We ran RS-DDH on orthorhombic RbHS (No. 63) ((001) biaxial strain, ε = +1%) and found that its calculated bandgap energy is 5.68 eV.
When orthorhombic MoRh₂Zn (No. 47) is calculated with r2SCAN-L, the mean atomic volume is 14.3 Å3/atom.
When tetragonal SrMgGa₃ (No. 119) is calculated with PBEsol, the C33 is 103.9 GPa, the C44 is 45.76 GPa, the VRH Poisson's ratio is 0.200, the isotropic aggregate V_P is 4.515 km s⁻¹, the polycrystalline transverse sound velocity is 2.765 km s⁻¹ and the Debye temperature from elastic constants is 326.5 K.
When tetragonal Pd₂CuGa (No. 123) is calculated with LDA (VWN), the density of electronic states g(E) within roughly 0.2 eV on either side of the Fermi level is 0.181 states/eV per atom and the ⟨v_F⟩ is 5.975 10⁵ m/s.
We ran r2SCAN+rVV10 on hexagonal BiHBr₂ (No. 194) and found that its calculated lowest direct band-gap energy E_dir is 1.209 eV.
When orthorhombic ordered VTa₀.₅Nb₀.₅C₂ (No. 47) is calculated with r2SCAN, the ΔH_f is -0.59 eV/atom.
When In2ZrF6 (P-3m1) is calculated with vdW-DF3-opt2, the lowest optical-branch frequency at the BZ center (negative for an imaginary mode) is 34.44 cm^-1.
We ran PBEsol on YAu3P (I4mm) and found that its C33 is 142.6 GPa, its C44 is 21.76 GPa, its Drude plasma energy ħω_p averaged over directions is 4.261 eV, its basal-plane Drude plasma energy ħω_p is 3.962 eV, its Drude plasma frequency for light polarized along c is 4.802 eV and its direction-averaged resistivity scaling figure of merit (ρ_0λ) is 18.81 10⁻¹⁶ Ω m².
We ran r2SCAN on orthorhombic ordered Hg₀.₄Cd₀.₆S₀.₄Te₀.₆ (No. 44) (remark: doubtful: the gap is so narrow that the bands may be inverted) and found that its m_e* is 0.04 m_e.
We ran PET-OMat-S (machine-learned potential) on AuSiAs (R3m) and found that its lowest optical-branch frequency at the BZ center (negative for an imaginary mode) is 77.93 cm^-1.
We ran r2SCAN+rVV10 on Ag4Cu4BiSb3 (P-43m) and found that its calculated bandgap energy is 0.00 eV.
We ran PBEsol on tetragonal AgZn₂InSe₄ (No. 121) ((001) biaxial strain, ε = -1.5%) and found that its total energy per atom referenced to zero strain is 2.057 meV per atom and its average in-plane stress (σ_xx + σ_yy)/2 (tensile > 0) is -0.900 GPa.
We ran r2SCAN+SOC on trigonal NbSn₃S₈ (No. 164) (remark: doubtful: it includes the strain energy of another functional's geometry) and found that its ΔH_f is -0.62 eV/atom.
We ran PBEsol on tetragonal YIn₃Sc₄Te₄ (No. 107) and found that its ΔH_f is -0.52 eV/atom.
We ran PET-MAD-S 1.6 (machine-learned potential) on Cd3HgSTe3 (P3m1) (-1.5% uniaxial strain along [11-20]) and found that its mean atomic volume is 32.5 Å3/atom.
We ran PET-OMAD-S (machine-learned potential) on half-Heusler ZrPtSn ([001] axis strained by +3%, remaining dimensions unchanged) (remark: without LO-TO splitting) and found that its maximum zone-center phonon frequency (no LO-TO splitting) is 181 cm^-1.